Relaxed structures from a DFT study of Fe on Si's site at the perfect 60° dislocation in Si (Fd-3m)

They can include metastable forms and reference structures, such as a clean host or a free molecule. Learned potentials proposed many of the starting structures, and made any amorphous part.

The defect in the dipole's cell (FeSi575, charge +2, net moment 2.2 μB), relaxed in r2SCAN:
576
Lattice="18.2425 -18.9558 -1.0481 21.6862 18.9558 0.6063 0 0 15.3992" pbc="T T T"
Si 17.628 -2.764 -0.06
Si 23.798 -0.433 -0.141
Si 25.928 0.412 -0.116
Si 19.805 -16.202 -0.003
Si 15.399 -15.435 0.018
Si 22.094 -15.402 0.014
Si 20.043 -6.73 0.048
Si 15.475 -3.6 0.001
Si 22.101 -3.574 -0.025
Si 24.311 -2.759 0.006
Si 15.61 -13.087 0.112
Si 22.267 -13.034 0.065
Si 17.822 -12.259 0.073
Si 24.543 -12.27 0.11
Si 17.878 -9.898 0.096
Si 24.593 -9.874 0.109
Si 20.092 -9.094 0.076
Si 13.495 -6.839 0.135
Si 26.847 -6.647 0.132
Si 15.639 -5.954 0.078
Si 22.257 -5.936 0.053
Si 11.298 -3.179 0.136
Si 13.53 -9.158 0.161
Si 26.85 -9.075 0.172
Si 29.099 -5.758 0.197
Si 29.108 -3.299 0.164
Si 11.329 -9.892 0.327
Si 10.894 -0.93 0.327
Si 31.539 -2.627 0.351
Si 32.203 -0.309 0.443
Si 9.127 -6.151 0.466
Si 38.784 -0.428 0.502
Si 34.476 0.398 0.504
Si 6.914 -6.801 0.587
Si 9.144 -3.864 0.583
Si 34.833 2.745 0.652
Si 4.994 -2.744 0.751
Si 30.732 3.829 0.866
Si 33.004 6.758 0.86
Si 5.433 -0.408 0.964
Si 7.708 0.313 1.036
Si 1.135 0.409 0.964
Si 30.787 6.115 0.978
Si 8.398 2.622 1.133
Si 28.6 9.845 1.112
Si 10.846 3.29 1.346
Si 10.843 5.743 1.301
Si 26.477 6.711 1.256
Si 13.09 9.057 1.322
Si 26.422 9.057 1.258
Si 24.306 13.062 1.338
Si 29.046 0.843 1.39
Si 28.61 3.099 1.403
Si 17.682 5.908 1.443
Si 24.304 5.92 1.405
Si 13.098 6.631 1.368
Si 19.894 6.704 1.442
Si 19.841 9.068 1.405
Si 15.346 9.857 1.38
Si 22.052 9.873 1.377
Si 22.1 12.233 1.393
Si 15.393 12.253 1.374
Si 17.666 13.016 1.413
Si 24.463 15.416 1.414
Si 15.631 2.724 1.506
Si 17.843 3.543 1.531
Si 24.457 3.575 1.541
Si 17.832 15.385 1.458
Si 20.117 16.183 1.47
Si 22.31 2.733 1.571
Si 13.979 -0.456 1.675
Si 20.53 -0.422 1.748
Si 16.12 0.387 1.671
Si 27.139 -0.341 1.84
Si 22.705 0.392 1.771
Si 16.468 -16.236 1.927
Si 18.718 -15.404 1.921
Si 18.753 -3.573 1.882
Si 14.378 -2.806 1.92
Si 20.94 -2.769 1.878
Si 18.913 -13.045 1.988
Si 21.155 -12.244 1.989
Si 21.211 -9.876 2.002
Si 16.79 -9.102 2.027
Si 23.451 -9.089 2.024
Si 16.735 -6.748 2.005
Si 23.414 -6.711 1.991
Si 18.921 -5.934 1.965
Si 25.65 -5.9 2.034
Si 12.363 -3.907 2.042
Si 25.535 -3.519 1.964
Si 27.778 -2.641 2.031
Si 14.567 -12.265 2.05
Si 14.606 -9.928 2.082
Si 27.974 -9.922 2.116
Si 30.232 -6.622 2.145
Si 12.436 -6.189 2.112
Si 32.522 -5.882 2.246
Si 10.234 -9.163 2.289
Si 32.644 -3.493 2.281
Si 34.988 -2.762 2.342
Si 31.217 0.683 2.325
Si 10.23 -6.864 2.356
Si 35.487 -0.429 2.425
Si 37.754 0.377 2.442
Si 5.869 -5.971 2.533
Si 8.13 -2.952 2.54
Si 5.944 -3.642 2.641
Si 33.94 3.614 2.643
Si 31.742 2.934 2.72
Si 10.849 -0.893 2.773
Si 34.048 5.942 2.754
Si 2.183 -0.397 2.89
Si 4.47 0.408 2.929
Si 8.569 -0.668 2.955
Si 4.941 2.745 2.989
Si 29.71 6.83 2.952
Si 29.696 9.131 3.019
Si 7.292 3.467 3.058
Si 7.416 5.858 3.093
Si 27.547 6.046 3.223
Si 9.708 6.598 3.201
Si 11.964 9.899 3.228
Si 25.326 9.894 3.182
Si 25.356 12.232 3.234
Si 12.158 2.626 3.329
Si 14.292 5.875 3.315
Si 23.199 6.722 3.326
Si 16.487 9.067 3.315
Si 23.144 9.075 3.293
Si 18.726 9.854 3.33
Si 18.776 12.224 3.335
Si 21.016 13.024 3.328
Si 14.411 3.493 3.399
Si 27.617 3.73 3.396
Si 21.015 5.91 3.372
Si 16.528 6.687 3.356
Si 21.191 15.386 3.385
Si 23.433 16.219 3.363
Si 12.695 0.307 3.504
Si 18.999 2.744 3.483
Si 25.545 2.783 3.484
Si 21.182 3.552 3.476
Si 17.222 -0.424 3.641
Si 19.387 0.396 3.645
Si 23.901 -0.406 3.723
Si 19.789 -16.199 3.844
Si 15.487 -3.602 3.848
Si 22.104 -3.564 3.826
Si 11.224 -2.993 3.85
Si 17.636 -2.768 3.797
Si 26.059 0.47 3.751
Si 15.456 -15.436 3.881
Si 22.08 -15.398 3.861
Si 22.26 -13.032 3.915
Si 17.832 -12.257 3.924
Si 17.884 -9.895 3.946
Si 20.097 -9.091 3.926
Si 20.046 -6.725 3.896
Si 15.642 -5.957 3.935
Si 22.26 -5.931 3.902
Si 24.319 -2.752 3.858
Si 15.623 -13.082 3.956
Si 24.537 -12.271 3.958
Si 24.587 -9.879 3.959
Si 13.543 -9.182 4.041
Si 26.846 -9.083 4.022
Si 13.512 -6.872 4.04
Si 26.838 -6.659 3.981
Si 29.091 -5.775 4.044
Si 29.083 -3.327 4.003
Si 11.338 -9.904 4.181
Si 31.512 -2.659 4.196
Si 32.095 -0.334 4.244
Si 9.14 -6.092 4.307
Si 34.42 0.398 4.333
Si 6.926 -6.751 4.433
Si 9.14 -3.795 4.41
Si 38.795 -0.431 4.358
Si 34.919 2.727 4.532
Si 5.018 -2.746 4.61
Si 30.799 3.785 4.723
Si 33.015 6.744 4.715
Si 1.122 0.413 4.809
Si 30.802 6.083 4.833
Si 5.53 -0.42 4.851
Si 7.876 0.292 4.97
Si 8.429 2.628 4.992
Si 28.601 9.898 4.964
Si 26.419 6.871 5.102
Si 26.395 9.177 5.11
Si 10.859 3.299 5.204
Si 10.848 5.748 5.155
Si 13.101 6.634 5.219
Si 13.091 9.059 5.173
Si 15.348 9.856 5.23
Si 22.057 9.872 5.228
Si 15.396 12.249 5.226
Si 22.103 12.234 5.244
Si 24.315 13.052 5.185
Si 28.731 2.965 5.299
Si 17.685 5.906 5.298
Si 24.299 5.942 5.253
Si 19.9 6.701 5.297
Si 19.844 9.068 5.257
Si 17.669 13.013 5.262
Si 17.837 15.38 5.309
Si 24.478 15.411 5.269
Si 20.118 16.182 5.318
Si 15.633 2.728 5.363
Si 22.303 2.749 5.423
Si 17.857 3.54 5.398
Si 24.444 3.589 5.389
Si 13.85 -0.497 5.501
Si 16.02 0.379 5.512
Si 20.547 -0.418 5.582
Si 22.708 0.405 5.59
Si 18.76 -3.572 5.737
Si 20.945 -2.765 5.73
Si 27.24 -0.337 5.72
Si 16.483 -16.237 5.803
Si 18.728 -15.408 5.788
Si 18.914 -13.046 5.845
Si 21.156 -12.245 5.844
Si 23.413 -6.71 5.842
Si 18.931 -5.931 5.818
Si 12.294 -3.733 5.806
Si 25.539 -3.517 5.813
Si 14.383 -2.805 5.76
Si 14.593 -12.275 5.907
Si 14.629 -9.949 5.943
Si 21.21 -9.876 5.855
Si 16.801 -9.097 5.879
Si 23.451 -9.09 5.876
Si 16.747 -6.741 5.857
Si 12.392 -6.057 5.928
Si 25.649 -5.899 5.886
Si 27.787 -2.653 5.879
Si 27.973 -9.921 5.967
Si 30.231 -6.622 5.995
Si 10.245 -9.137 6.126
Si 32.522 -5.883 6.095
Si 32.645 -3.496 6.127
Si 10.226 -6.836 6.195
Si 34.989 -2.765 6.188
Si 31.373 0.645 6.23
Si 35.469 -0.43 6.254
Si 37.748 0.378 6.285
Si 5.884 -5.946 6.391
Si 8.192 -2.943 6.415
Si 29.093 0.875 6.399
Si 5.987 -3.619 6.506
Si 34.011 3.625 6.503
Si 31.834 2.932 6.57
Si 34.074 5.951 6.608
Si 2.16 -0.399 6.723
Si 4.429 0.415 6.74
Si 4.934 2.748 6.829
Si 29.717 6.862 6.779
Si 8.771 -0.718 6.912
Si 7.288 3.479 6.897
Si 7.413 5.865 6.938
Si 29.706 9.161 6.854
Si 27.513 6.193 7.016
Si 27.575 3.914 7.061
Si 9.705 6.602 7.05
Si 11.964 9.9 7.079
Si 25.324 9.931 7.063
Si 25.364 12.262 7.102
Si 12.157 2.598 7.186
Si 14.402 3.486 7.25
Si 14.288 5.87 7.167
Si 21.029 5.914 7.232
Si 16.525 6.686 7.207
Si 23.212 6.727 7.185
Si 16.485 9.066 7.165
Si 23.15 9.084 7.151
Si 18.724 9.854 7.18
Si 18.774 12.223 7.187
Si 21.014 13.023 7.178
Si 21.185 15.385 7.235
Si 23.423 16.214 7.206
Si 25.588 2.793 7.304
Si 12.758 0.285 7.428
Si 19.043 2.753 7.354
Si 21.244 3.56 7.363
Si 17.232 -0.413 7.462
Si 19.414 0.403 7.483
Si 17.634 -2.756 7.643
Si 23.83 -0.404 7.551
Si 25.968 0.44 7.551
Si 19.803 -16.205 7.704
Si 22.092 -15.405 7.718
Si 15.481 -3.592 7.704
Si 22.109 -3.561 7.677
Si 24.319 -2.741 7.703
Si 15.45 -15.439 7.758
Si 15.623 -13.088 7.823
Si 22.265 -13.036 7.768
Si 17.831 -12.256 7.78
Si 24.542 -12.273 7.812
Si 17.884 -9.894 7.801
Si 24.591 -9.877 7.811
Si 20.096 -9.088 7.78
Si 13.504 -6.828 7.835
Si 20.048 -6.723 7.751
Si 26.843 -6.652 7.832
Si 15.647 -5.946 7.78
Si 22.261 -5.927 7.754
Si 11.302 -3.168 7.836
Si 13.544 -9.146 7.86
Si 26.848 -9.078 7.874
Si 29.097 -5.765 7.896
Si 29.1 -3.312 7.852
Si 11.345 -9.872 8.023
Si 31.539 -2.648 8.048
Si 10.894 -0.921 8.027
Si 32.226 -0.344 8.144
Si 9.134 -6.132 8.168
Si 38.783 -0.428 8.217
Si 34.493 0.388 8.212
Si 6.917 -6.765 8.287
Si 9.149 -3.849 8.284
Si 34.911 2.725 8.417
Si 4.994 -2.744 8.45
Si 30.836 3.853 8.511
Si 33.029 6.778 8.552
Si 5.431 -0.408 8.663
Si 7.706 0.313 8.735
Si 1.134 0.405 8.671
Si 30.815 6.14 8.663
Si 29.05 0.926 8.844
Si 8.395 2.622 8.831
Si 28.602 9.891 8.811
Si 28.68 3.186 8.922
Si 10.842 3.291 9.044
Si 10.841 5.744 9.001
Si 26.437 6.866 8.974
Si 13.089 9.058 9.023
Si 26.402 9.174 8.981
Si 24.307 13.063 9.045
Si 17.685 5.912 9.145
Si 24.323 5.944 9.116
Si 13.097 6.632 9.068
Si 19.898 6.708 9.145
Si 19.842 9.071 9.106
Si 15.347 9.857 9.081
Si 22.053 9.876 9.079
Si 22.1 12.236 9.094
Si 15.394 12.252 9.078
Si 17.668 13.016 9.115
Si 24.462 15.416 9.117
Si 15.634 2.728 9.208
Si 17.847 3.547 9.237
Si 17.833 15.385 9.164
Si 20.118 16.183 9.173
Si 22.43 2.768 9.318
Si 24.62 3.606 9.285
Si 13.98 -0.45 9.377
Si 16.121 0.391 9.374
Si 20.568 -0.4 9.455
Si 27.212 -0.29 9.488
Si 22.756 0.419 9.477
Si 18.732 -15.404 9.64
Si 18.765 -3.561 9.585
Si 14.382 -2.799 9.622
Si 20.955 -2.75 9.581
Si 16.488 -16.24 9.666
Si 18.919 -13.043 9.695
Si 21.159 -12.24 9.693
Si 21.217 -9.87 9.704
Si 16.79 -9.099 9.73
Si 23.456 -9.079 9.725
Si 16.739 -6.744 9.708
Si 23.424 -6.697 9.691
Si 18.926 -5.924 9.668
Si 25.659 -5.88 9.734
Si 12.368 -3.896 9.742
Si 25.555 -3.492 9.658
Si 27.798 -2.608 9.716
Si 14.562 -12.267 9.753
Si 14.604 -9.929 9.785
Si 27.974 -9.922 9.818
Si 30.231 -6.62 9.846
Si 12.446 -6.176 9.811
Si 31.164 0.708 9.948
Si 10.254 -9.134 9.983
Si 32.52 -5.882 9.951
Si 32.64 -3.494 9.986
Si 34.984 -2.764 10.048
Si 10.242 -6.84 10.057
Si 35.467 -0.429 10.15
Si 5.868 -5.962 10.241
Si 8.13 -2.948 10.243
Si 37.743 0.377 10.158
Si 5.943 -3.636 10.346
Si 31.687 2.939 10.422
Si 33.904 3.613 10.357
Si 10.847 -0.891 10.473
Si 34.04 5.937 10.452
Si 2.185 -0.4 10.596
Si 4.473 0.405 10.632
Si 29.751 6.91 10.629
Si 8.568 -0.665 10.656
Si 4.944 2.743 10.691
Si 29.717 9.195 10.71
Si 7.293 3.466 10.759
Si 7.416 5.857 10.794
Si 27.572 6.196 10.881
Si 9.707 6.598 10.902
Si 11.963 9.901 10.929
Si 25.32 9.92 10.925
Si 12.152 2.626 11.026
Si 27.974 3.939 10.978
Si 14.289 5.875 11.014
Si 23.202 6.726 11.033
Si 16.485 9.068 11.016
Si 23.143 9.08 10.998
Si 18.725 9.855 11.03
Si 18.776 12.224 11.037
Si 25.352 12.251 10.958
Si 21.017 13.025 11.03
Si 14.403 3.493 11.094
Si 21.018 5.914 11.076
Si 16.526 6.688 11.055
Si 21.192 15.386 11.088
Si 23.435 16.217 11.069
Si 12.693 0.308 11.204
Si 19.016 2.745 11.179
Si 21.206 3.557 11.175
Si 17.227 -0.426 11.339
Si 19.394 0.397 11.342
Si 25.837 2.877 11.3
Si 23.978 -0.344 11.43
Si 26.18 0.529 11.441
Si 15.483 -3.611 11.548
Si 22.134 -3.529 11.526
Si 17.633 -2.771 11.497
Si 19.805 -16.199 11.553
Si 15.42 -15.435 11.594
Si 22.091 -15.396 11.566
Si 22.265 -13.029 11.616
Si 17.828 -12.254 11.626
Si 17.887 -9.89 11.647
Si 20.102 -9.079 11.626
Si 20.06 -6.709 11.596
Si 15.63 -5.971 11.635
Si 22.278 -5.904 11.601
Si 11.222 -2.993 11.55
Si 24.361 -2.704 11.557
Si 15.614 -13.081 11.66
Si 24.541 -12.266 11.659
Si 24.592 -9.873 11.658
Si 13.51 -9.214 11.739
Si 26.849 -9.075 11.722
Si 13.497 -6.895 11.74
Si 26.843 -6.648 11.68
Si 29.091 -5.764 11.745
Si 29.094 -3.31 11.691
Si 11.296 -9.954 11.874
Si 31.5 -2.638 11.892
Si 31.984 -0.287 11.927
Si 9.139 -6.092 12.009
Si 34.349 0.41 12.038
Si 6.925 -6.752 12.139
Si 9.138 -3.795 12.112
Si 38.794 -0.433 12.063
Si 5.018 -2.747 12.317
Si 34.863 2.738 12.251
Si 30.34 3.657 12.266
Si 32.945 6.677 12.4
Si 1.123 0.414 12.512
Si 30.718 5.974 12.492
Si 5.534 -0.421 12.554
Si 7.878 0.291 12.673
Si 8.431 2.627 12.693
Si 28.605 9.897 12.668
Fe 28.129 2.418 12.756
Si 26.451 6.824 12.836
Si 26.411 9.145 12.829
Si 10.858 3.298 12.903
Si 10.848 5.748 12.855
Si 13.1 6.634 12.918
Si 13.09 9.059 12.873
Si 15.347 9.857 12.932
Si 22.053 9.873 12.93
Si 15.394 12.25 12.929
Si 22.102 12.234 12.947
Si 24.313 13.057 12.904
Si 17.68 5.904 12.994
Si 24.309 5.943 12.954
Si 19.893 6.702 12.995
Si 19.841 9.068 12.957
Si 17.668 13.011 12.964
Si 17.834 15.377 13.011
Si 24.478 15.413 12.979
Si 20.116 16.18 13.02
Si 15.622 2.723 13.052
Si 22.336 2.754 13.108
Si 17.842 3.537 13.08
Si 24.493 3.592 13.098
Si 13.845 -0.504 13.197
Si 16.015 0.374 13.206
Si 20.56 -0.415 13.274
Si 22.727 0.411 13.286
Si 18.762 -3.573 13.434
Si 20.949 -2.762 13.427
Si 16.476 -16.235 13.496
Si 18.726 -15.404 13.484
Si 18.915 -13.042 13.542
Si 21.159 -12.238 13.542
Si 23.43 -6.688 13.541
Si 18.929 -5.932 13.515
Si 12.287 -3.746 13.505
Si 25.572 -3.467 13.517
Si 14.375 -2.815 13.458
Si 27.283 -0.245 13.467
Si 14.566 -12.281 13.601
Si 14.614 -9.955 13.64
Si 21.218 -9.866 13.553
Si 16.79 -9.101 13.576
Si 23.461 -9.075 13.574
Si 16.743 -6.746 13.555
Si 12.38 -6.074 13.627
Si 25.671 -5.866 13.586
Si 27.841 -2.595 13.58
Si 27.975 -9.918 13.666
Si 30.231 -6.615 13.695
Si 10.226 -9.169 13.824
Si 32.519 -5.872 13.793
Si 32.637 -3.479 13.824
Si 10.215 -6.862 13.892
Si 34.983 -2.76 13.886
Si 35.441 -0.421 13.941
Si 31.298 0.705 13.948
Si 37.731 0.381 13.978
Si 5.885 -5.956 14.098
Si 8.19 -2.947 14.118
Si 5.986 -3.627 14.211
Si 31.564 3.009 14.19
Si 33.824 3.644 14.156
Si 34.037 5.952 14.301
Si 2.165 -0.396 14.423
Si 4.434 0.417 14.441
Si 29.057 0.988 14.416
Si 4.944 2.749 14.531
Si 29.704 6.8 14.464
Si 29.691 9.109 14.549
Si 8.77 -0.722 14.614
Si 7.295 3.481 14.599
Si 7.416 5.867 14.638
Si 27.562 5.956 14.678
Si 27.67 3.602 14.764
Si 9.708 6.604 14.75
Si 23.148 9.079 14.848
Si 11.964 9.904 14.778
Si 25.335 9.898 14.775
Si 25.369 12.239 14.809
Si 12.155 2.593 14.884
Si 14.4 3.482 14.946
Si 14.286 5.867 14.866
Si 21.021 5.911 14.925
Si 16.522 6.683 14.905
Si 23.206 6.725 14.882
Si 16.483 9.063 14.864
Si 18.721 9.852 14.88
Si 18.773 12.221 14.887
Si 21.011 13.021 14.878
Si 21.185 15.382 14.935
Si 23.421 16.22 14.909
Si 19.012 2.744 15.027
Si 25.549 2.754 15.034
Si 21.201 3.552 15.022
Si 12.757 0.279 15.126
Si 17.224 -0.42 15.153
Si 19.404 0.396 15.169
